When HfTi5N6 (space group P2/m) (-3.6% biaxial strain in the (001) plane, other dimensions held) is calculated with LDA, the electronic density of states near the Fermi level (within about 0.4 eV) is 0.352 states/eV per atom. When LaBaNaTeO6 (space group F-43m) is calculated with SevenNet-l3i5 (machine-learned potential) (remark: without LO-TO splitting), the highest Γ-point phonon frequency is 730 cm^-1. We ran GW (G₀W₀@PBE) on ScKO2 (space group R-3m) and found that its calculated energy gap is 5.84 eV. When NbBiPb2O6 (space group P4/mmm) (fixed Ba2BiNbO6 cell) is calculated with PBE, the average nearest-neighbor distance ⟨d_NN⟩ is 2.272 angstrom and the average Pb-site bond length (12 nearest neighbors) is 3.061 angstrom.